Computed values

tetragonal Cu2CdSiS4(1 0 0) surface (I-42m), 10.8 Å slab by PET-MAD-S 1.6 (machine-learned potential) => surface energy per unit area 0.9 J/m^2
orthorhombic SnGe2Se2Te(1 1 0) surface (Cmc2_1), 11.4 Å slab by HSE => surface energy per unit area 0.0 J/m^2
CuSn2GaO4 (C2/m), (100) surface, 16.9 Å film by r²SCAN+D3(BJ)-ATM => surface energy per unit area 0.4 J/m^2
tetragonal BaAg2Zn2(1 0 0) surface (I4/mmm), 9.4 Å slab by PET-MAD-S 1.6 (machine-learned potential) => surface energy per unit area 0.7 J/m^2
monoclinic Zr2Ti2C3(0 1 0) surface (C2/m), 4.8 Å slab by r²SCAN => surface energy per unit area 3.1 J/m^2
orthorhombic Ag3AuS2(0 1 0) surface (Ibam), 12.7 Å slab by GGA-PBEsol => surface energy per unit area 0.3 J/m^2
trigonal Fe7Co2(0001) surface (P-3m1), 14.6 Å slab by r²SCAN+rVV10 => surface energy per unit area 3.4 J/m^2
tetragonal HfZrTi2As2(1 0 0) surface (I4mm), 3.7 Å slab by r²SCAN => surface energy per unit area 2.0 J/m^2
Mg5YAg6 (P2/m), (001) surface, 14.2 Å film by PET-OMat-S (machine-learned potential) => surface energy per unit area 0.7 J/m^2
LaZnNiGe2 (I-4m2), (100) surface, 8.3 Å film by LDA (remark: doubtful: it includes the strain energy of another functional's geometry) => surface energy per unit area 1.5 J/m^2
tetragonal TaAu(1 1 0) surface (P4/mmm), 12.2 Å slab by MACE-MPA-0 (machine-learned potential) => surface energy per unit area 1.9 J/m^2
orthorhombic In4GaP4As(1 0 0) surface (Imm2), 6.2 Å slab by LDA (remark: doubtful: it includes the strain energy of another functional's geometry) => surface energy per unit area 0.8 J/m^2
Ga2AsBi (I-42d), (110) surface, 19.1 Å film by r²SCAN => surface energy per unit area 0.5 J/m^2
hexagonal Ca2PdAl3(10-10) surface (P6_3/mmc), 4.8 Å slab by r²SCAN+SOC (remark: doubtful: it includes the strain energy of another functional's geometry) => surface energy per unit area 0.9 J/m^2
PbSe2 (I4/mcm), (100) surface, 12.8 Å film by HISS+SOC (remark: doubtful: it includes the strain energy of another functional's geometry) => surface energy per unit area 0.3 J/m^2
rhombohedral Ta5W2(0001) surface (R-3m), 6.5 Å slab by BEEF-vdW (remark: doubtful: it includes the strain energy of another functional's geometry) => surface energy per unit area 3.5 J/m^2
hexagonal Sr3MnN3(0001) surface (P6_3/m), 13.0 Å slab by r²SCAN (remark: doubtful) => surface energy per unit area 0.7 J/m^2
monoclinic SrAgCrTe3(0 1 0) surface (P2_1/m), 8.4 Å slab by r²SCAN+rVV10 (remark: doubtful: it includes the strain energy of another functional's geometry) => surface energy per unit area 0.7 J/m^2
monoclinic Nb2TiC3(0 1 0) surface (C2/m), 9.3 Å slab by r²SCAN+D3(BJ) => surface energy per unit area 3.9 J/m^2
orthorhombic VW2Si6(0 0 1) surface (C222), 19.3 Å slab by r²SCAN+SOC (remark: doubtful: it includes the strain energy of another functional's geometry) => surface energy per unit area 2.2 J/m^2
monoclinic Fe4Pt3Pd2(0 0 1) surface (C2/m), 7.7 Å slab by TM (remark: doubtful: it includes the strain energy of another functional's geometry) => surface energy per unit area 2.6 J/m^2
V2IrC (R3m), (11-20) surface, 8.5 Å film by HSEsol (remark: doubtful: it includes the strain energy of another functional's geometry) => surface energy per unit area 3.7 J/m^2
hexagonal LuAuIn(10-10) surface (P-62m), 20.0 Å slab by vdW-DF2 (remark: doubtful: it includes the strain energy of another functional's geometry) => surface energy per unit area 0.7 J/m^2
hexagonal Cu5Si (pentacopper silicide) (P-62m), (10-10) slab, 3.8 Å slab by GGA-PBEsol => surface energy per unit area 1.8 J/m^2